First-principles data

Formula & Space group & System & Theory & Remark & Result \\
\hline
orthorhombic ordered Ta1.5Nb2.5Au & #38 & at 2 GPa & optB86b-vdW & - & density of states within about 0.2 eV of the Fermi energy 0.923 states/eV per atom \\
monoclinic K2YBiS4 & #10 & +0.75% uniaxial strain along [100] & PET-OMAD-S (machine-learned potential) & - & lowest zone-center optical phonon frequency (negative if imaginary) 59.96 cm-1 \\
cubic HfSe & #216 & - & RPA@r2SCAN & - & total energy with respect to the P-6m2 structure 960.3 meV/atom \\
hexagonal SrCdSi & #194 & on the lattice of SrAgSi & HSE06 & without LO-TO splitting & maximum zone-center phonon frequency (no LO-TO splitting) 328 cm-1 \\
CdGeAsSb & Cc & -1% biaxial strain in the (100) plane & PBEsol & - & longest center-to-vertex distance in the Ge coordination polyhedron 2.646 Å; ε⊥ (normal to the (100) plane) 0.716 % \\
tetragonal Cd2CuZnO4 & #111 & - & r²SCAN & doubtful: it relaxed to a cell whose proportions differ from the given one's by over 8% & modulus of rigidity (Hill average) 24.99 GPa; Young's modulus E in the Hill approximation 68.82 GPa; Γ-point frequency of the computational cell's topmost phonon branch 562.9 cm-1; maximum spin magnetic moment on a single atom 0.656 μ_B; mixing enthalpy with respect to P-43m Cd3ZnO4 and P-43m Cu3ZnO4 2.417 meV/atom; ν_VRH 0.377 \\
monoclinic SnHfSi2O7 & #5 & - & r²SCAN & without LO-TO splitting & maximum zone-center phonon frequency (no LO-TO splitting) 1023 cm-1 \\
rhombohedral HgBe3S3Se & #160 & -1% uniaxial strain along [11-20] & PBEsol & - & computed band gap 1.2 eV \\
cubic Cd6TiO8 & #225 & - & PBEsol & - & lowest zone-center optical phonon frequency (negative if imaginary) 54.91 cm-1 \\
β-PbO2 & P42/mnm & - & LDA & - & lowest zone-center optical phonon frequency (negative if imaginary) -48.80 cm-1 \\
cubic Al4LaY & #216 & - & HSEsol & - & lowest zone-center optical phonon frequency (negative if imaginary) 140.8 cm-1 \\
triclinic ordered LiIn0.5Al0.5Se0.5S1.5 & #1 & - & PET-MAD-S 1.6 (machine-learned potential) & without LO-TO splitting & maximum zone-center phonon frequency (no LO-TO splitting) 428 cm-1 \\
B2 rhodium aluminide & #221 & -2% biaxial strain in the (110) plane & HSE06 & - & cell volume per atom 13 Å³/atom \\
hexagonal RbY2InS4 & #187 & - & r²SCAN & - & formation energy from the elements -1.9 eV/atom \\
BeCd3Se4 & I-42m & - & PBEsol & - & bulk modulus K 58 GPa \\
trigonal ZrTi2Pt3Si3 & #156 & - & rSCAN & - & computed minimum direct band gap 1.619 eV \\